First-principles data

PBEsol on r2SCAN geometries run on iridium in Fm-3m, Al on Ir's site at the coherent twin boundary on (111) (remark: not checked against measurements; the reference site may not be converged) finished: fault segregation energy on the r2SCAN ground-state site near the fault, not the most stable site in this method, negative means binding = -0.114 eV
RPBE on r2SCAN geometries run on niobium in Im-3m, Pt on Nb's site at the top of the slip by 1/2[1-11] on (110) (remark: not checked against measurements) finished: E_seg at the site nearest the fault plane, negative for binding = 0.242 eV, segregation energy at the lowest-energy site near the fault (negative = bound) = 0.048 eV
r²SCAN run on zirconium nitride in Fm-3m, V on Zr's site at the coherent twin boundary through the cations on (111) (remark: not checked against measurements) finished: E_seg at the site nearest the fault plane, negative for binding = 0.878 eV, segregation energy at the lowest-energy site near the fault (negative = bound) = 0.018 eV, Δγ per 1% of sites (dilute random solution estimate) = 13.1 mJ/m²
RPBE on r2SCAN geometries run on Rh in Fm-3m, Co on Rh's site at the coherent twin boundary on (111) (remark: not checked against measurements) finished: fault segregation energy on the r2SCAN ground-state site near the fault, not the most stable site in this method, negative means binding = -0.039 eV
PBEsol on rescaled r2SCAN geometries (VASP) run on aluminum phosphide in F-43m, interstitial Li at the intrinsic stacking fault on (111), defect charge of +1 (remark: not checked against measurements; uncertain by about 0.005 eV from the potential step across the fault) finished: minimum segregation energy over sites in the planar fault, for the side of the polar fault on which the defect has the lower energy, negative if bound to the fault = 0.058 eV, minimum segregation energy over sites near the planar fault, for the side of the polar fault on which the defect has the lower energy, negative if bound to the fault = -0.001 eV
r2SCAN (VASP) run on gallium arsenide in F-43m, Mn on Ga's site at the antiphase boundary on (110), after in-plane rigid-body translation from the ideal configuration, in the -1 charge state (remark: not checked against measurements; the reference site may not be converged) finished: E_seg at the site nearest the fault plane, negative for binding = 0.476 eV, segregation energy at the lowest-energy site near the fault (negative = bound) = -0.088 eV
r²SCAN run on boron arsenide in F-43m, Fe on B's site at the coherent twin boundary on (111), rotation twin, q = 0 (remark: not checked against measurements) finished: E_seg at the site nearest the fault plane, negative for binding = 0.058 eV, segregation energy at the lowest-energy site near the fault (negative = bound) = -0.016 eV, Δγ per 1% of sites (dilute random solution estimate) = 3.5 mJ/m²
r2SCAN+rVV10 on rescaled rev-vdW-DF2 geometries run on Nb substituting for one Co atom in the top layer of Co/Si-terminated CoSi2(110) (remark: the same calculation in rev-vdW-DF2 missed its lab check on pure metals; reference state: metastable, as the impurity lies lower away from the site) finished: segregation energy ΔE_seg referenced to a like site 3.8 Å beneath the surface (negative values favour this site) = -1.42 eV
r2SCAN+rVV10 on rescaled rev-vdW-DF2 geometries run on substitutional Co impurity at a lattice site 3.0 Å beneath the (10-10) surface of Ru (remark: the same calculation in rev-vdW-DF2 missed its lab check on pure metals; its moment differs between functionals, so its structure may too; a lower magnetic state may have been missed; reference state: its moment differs between functionals, so its structure may too; reference state: a lower magnetic state may have been missed) finished: segregation energy ΔE_seg referenced to a like site 4.6 Å beneath the surface (negative values favour this site) = 0.02 eV
PBEsol on r2SCAN geometries run on Pt in Fm-3m, S on Pt's site at the top of the slip by 1/6[11-2] on (111) (remark: not checked against measurements; a lower structure may be missing) finished: E_seg at the site nearest the fault plane, negative for binding = -0.232 eV
PBEsol on r2SCAN geometries run on hafnium nitride in Fm-3m, N vacancy at the coherent twin boundary through the cations on (111) (remark: not checked against measurements; the reference site may not be converged) finished: E_seg at the site nearest the fault plane, negative for binding = -0.080 eV
PBEsol on rescaled r2SCAN geometries (VASP) run on Au in Fm-3m, interstitial H at the coherent twin boundary on (111) (remark: not checked against measurements) finished: ΔE_seg, most favourable site in the fault, negative values favouring segregation = -0.039 eV
BEEF-vdW on rescaled rev-vdW-DF2 geometries run on one iridium atom incorporated on the silicon sublattice of CoSi at 3.0 Å below the Co/Si-terminated (100) face (remark: the same calculation in rev-vdW-DF2 missed its lab check on pure metals) finished: segregation energy ΔE_seg referenced to a like site 4.4 Å beneath the surface (negative values favour this site) = -0.10 eV
PBEsol on r2SCAN geometries run on titanium in P63/mmc, interstitial He at the I2 stacking fault on (0001) (remark: not checked against measurements) finished: ΔE_seg, most favourable site in the fault, negative values favouring segregation = -0.428 eV
r2SCAN+rVV10 on rescaled rev-vdW-DF2 geometries run on Si in place of one Ti atom 2.2 Å below the TiN(100) surface (remark: the same calculation in rev-vdW-DF2 missed its lab check on pure metals; run without spin, though it may be magnetic; reference state: run without spin, though it may be magnetic) finished: segregation energy ΔE_seg referenced to a like site 4.2 Å beneath the surface (negative values favour this site) = 0.13 eV
r²SCAN run on tantalum in Im-3m, interstitial O at the coherent twin boundary on (112), laterally displaced from the ideal structure (remark: not checked against measurements; may be too low, as whole planes slid; may not be converged with the cell's size) finished: ΔE_seg, most favourable site in the fault, negative values favouring segregation = -0.450 eV
RPBE on rescaled rev-vdW-DF2 geometries run on single S-for-Al substitution in the terminating Al plane of NiAl(100) (remark: the same calculation in rev-vdW-DF2 missed its lab check on pure metals; metastable, as the impurity lies over 1 eV lower away from the site) finished: segregation energy ΔE_seg referenced to a like site 5.7 Å beneath the surface (negative values favour this site) = -2.40 eV
HSE06 on r2SCAN geometries (VASP) run on indium arsenide in F-43m, interstitial Li at the intrinsic stacking fault on (111), defect charge of +1 (remark: not checked against measurements; uncertain by about 0.005 eV from the potential step across the fault) finished: minimum segregation energy over sites in the planar fault, for the side of the polar fault on which the defect has the lower energy, negative if bound to the fault = 0.164 eV, minimum segregation energy over sites near the planar fault, for the side of the polar fault on which the defect has the lower energy, negative if bound to the fault = -0.003 eV
RPBE on rescaled rev-vdW-DF2 geometries run on Ag in place of one Si atom 2.3 Å below the Mo/Si-terminated tetragonal MoSi2(110) surface (remark: the same calculation in rev-vdW-DF2 missed its lab check on pure metals; reference state: run without spin, though it may be magnetic) finished: segregation energy ΔE_seg referenced to a like site 4.5 Å beneath the surface (negative values favour this site) = 0.03 eV
HSE06 on r2SCAN geometries (VASP) run on SiC in P63mc, interstitial H at the single Shockley stacking fault (3,1) on (0001), 4H polytype, Zhdanov numbers counted towards the Si face, charge +1 (remark: not checked against measurements; a relaxation didn't converge; uncertain by about 0.005 eV from the potential step across the fault) finished: segregation energy at the lowest site near the fault centre, negative if bound, from the lower-energy side of the polar fault = 0.006 eV
RPBE on rescaled rev-vdW-DF2 geometries run on arsenic replacing one titanium atom 1.3 Å below the silicon-terminated (021) face of C49-TiSi2, axes a < c < b, As relaxes off the site (remark: the same calculation in rev-vdW-DF2 missed its lab check on pure metals; the real surface would probably be partly covered by its own adatoms; metastable, as the impurity lies lower away from the site; reference state: metastable, as a structure with a displaced host atom lies lower) finished: segregation energy ΔE_seg referenced to a like site 4.5 Å beneath the surface (negative values favour this site) = -2.00 eV
BEEF-vdW on rescaled rev-vdW-DF2 geometries run on Ge substituting for one Si atom in the top layer of Si/Ti-terminated Ti5Si3(0001) (remark: the same calculation in rev-vdW-DF2 missed its lab check on pure metals; reference state: run without spin, though it may be magnetic) finished: segregation energy ΔE_seg referenced to a like site 5.1 Å beneath the surface (negative values favour this site) = -0.45 eV
PBEsol on r2SCAN geometries run on IrAl in Pm-3m, Mn on Al's site at the antiphase boundary on (110), shift vector 1/2[1-11], laterally offset from the ideal fault structure (remark: not checked against measurements) finished: E_seg at the site nearest the fault plane, negative for binding = 0.275 eV, fault segregation energy on the r2SCAN ground-state site near the fault, not the most stable site in this method, negative means binding = 0.179 eV
RPBE on rescaled rev-vdW-DF2 geometries run on Mg-substituted ScSi(010) (Sc-terminated, one Sc → Mg, site depth 2.6 Å), in the c < a < b setting (remark: the same calculation in rev-vdW-DF2 missed its lab check on pure metals; run without spin, though it may be magnetic; reference state: run without spin, though it may be magnetic) finished: segregation energy ΔE_seg referenced to a like site 4.8 Å beneath the surface (negative values favour this site) = 0.00 eV
r²SCAN run on hafnium in P63/mmc, S on Hf's site at the I2 stacking fault on (0001) (remark: not checked against measurements; the defect leaves one of the sites that were tried; a lower structure may be missing) finished: E_seg at the site nearest the fault plane, negative for binding = -1.127 eV
HSE06 on r2SCAN geometries (VASP) run on CdSe in P63mc, S on Se's site at the I2 stacking fault on (0001), charge 0 (remark: not checked against measurements) finished: E_seg at the site nearest the fault plane, negative for binding = 0.007 eV, segregation energy at the lowest-energy site near the fault (negative = bound) = 0.002 eV